DFT results

magnesium silicon arsenide [P3m1, #156] by PET-OMat-S (machine-learned potential) => V/N 24.7 Å³ per atom